DFT results

monoclinic Tl$_2$BaSn$_2$Se$_4$ (C2/m, monoclinic) / r2SCAN+rVV10 / mean Bader basin volume (Tl) 31.4 Å³ / mean Bader basin volume (Ba) 27.3 Å³ / mean Bader basin volume (Sn) 24.4 Å³ / mean Bader basin volume (Se) 35.4 Å³
triclinic C$_{15}$H$_9$F$_5$N$_2$O (P-1, triclinic) / r2SCAN+rVV10 / mean Bader basin volume (C) 9.0 Å³ / mean Bader basin volume (H) 6.3 Å³ / mean Bader basin volume (O) 14.4 Å³ / mean Bader basin volume (N) 14.6 Å³ / mean Bader basin volume (F) 14.9 Å³
tetragonal Y$_5$Ir$_4$Pd (P4/mmm, tetragonal) / r²SCAN / mean Bader basin volume (Y) 14.0 Å³ / mean Bader basin volume (Ir) 26.6 Å³ / mean Bader basin volume (Pd) 25.8 Å³
tetragonal ordered Mg$_{0.5}$Zn$_{0.5}$Rh (P4/mmm, tetragonal) / r²SCAN / mean Bader basin volume (Mg) 4.9 Å³ / mean Bader basin volume (Rh) 19.6 Å³ / mean Bader basin volume (Zn) 11.5 Å³
orthorhombic VCrPt$_2$ (Cmmm, orthorhombic) / r²SCAN / mean Bader basin volume (V) 9.9 Å³ / mean Bader basin volume (Cr) 10.2 Å³ / mean Bader basin volume (Pt) 18.6 Å³
orthorhombic Rh$_6$AuGa$_5$ (Cmmm, orthorhombic) / r²SCAN / mean Bader basin volume (Rh) 16.0 Å³ / mean Bader basin volume (Au) 16.5 Å³ / mean Bader basin volume (Ga) 10.9 Å³
monoclinic RbAcSiTe$_4$ (P2$_1$/m, monoclinic) / r2SCAN+rVV10 / mean Bader basin volume (Rb) 30.2 Å³ / mean Bader basin volume (Ac) 27.5 Å³ / mean Bader basin volume (Si) 15.0 Å³ / mean Bader basin volume (Te) 47.8 Å³
tetragonal CrRh$_3$Ir$_{12}$ (P4/mmm, tetragonal) / r²SCAN / mean Bader basin volume (Cr) 8.7 Å³ / mean Bader basin volume (Rh) 12.7 Å³ / mean Bader basin volume (Ir) 14.8 Å³
orthorhombic Sr$_2$Zn$_3$ (Cmce, orthorhombic) / r²SCAN / mean Bader basin volume (Sr) 22.3 Å³ / mean Bader basin volume (Zn) 28.3 Å³
tetragonal La$_4$NiB$_{14}$ (P4/mnc, tetragonal) / r²SCAN / mean Bader basin volume (La) 18.6 Å³ / mean Bader basin volume (Ni) 11.2 Å³ / mean Bader basin volume (B) 9.7 Å³
monoclinic Co$_5$Ir (C2/m, monoclinic) / r²SCAN / mean Bader basin volume (Co) 10.6 Å³ / mean Bader basin volume (Ir) 17.0 Å³
hexagonal CePdIn (P-62m, hexagonal) / r²SCAN / mean Bader basin volume (Ce) 21.8 Å³ / mean Bader basin volume (Pd) 24.5 Å³ / mean Bader basin volume (In) 23.9 Å³
tetragonal CrCuAl$_2$ (P4/mmm, tetragonal) / r²SCAN / mean Bader basin volume (Cr) 15.2 Å³ / mean Bader basin volume (Cu) 18.0 Å³ / mean Bader basin volume (Al) 10.8 Å³
orthorhombic K$_2$SbO$_2$(PO$_4$) (Pnma, orthorhombic) / r²SCAN / mean Bader basin volume (K) 20.7 Å³ / mean Bader basin volume (Sb) 9.0 Å³ / mean Bader basin volume (P) 2.9 Å³ / mean Bader basin volume (O) 16.7 Å³
orthorhombic La$_3$Bi$_2$Te (Immm, orthorhombic) / r2SCAN+rVV10 / mean Bader basin volume (La) 25.1 Å³ / mean Bader basin volume (Bi) 46.7 Å³ / mean Bader basin volume (Te) 44.2 Å³
monoclinic C$_5$H$_6$O$_4$S$_3$ (C2/c, monoclinic) / r2SCAN+rVV10 / mean Bader basin volume (C) 7.5 Å³ / mean Bader basin volume (H) 4.2 Å³ / mean Bader basin volume (O) 16.5 Å³ / mean Bader basin volume (S) 24.4 Å³